HSE predicts that B on N's site next to B on N's site in h-BN in P63/mmc (at the measured lattice, charge -1, spin 1/2, about Cs symmetry, nucleus: B with 1 N at 1.38 Å and 2 B at 1.56 Å, 1.56 Å from the atom with the most spin) (remark: in a test radical the isotropic part was over 25% off the all-electron value) has an isotropic ¹¹B hyperfine coupling a of -13.5 MHz and an axial ¹¹B hyperfine coupling b (A∥ = a + 2b) of 6.59 MHz.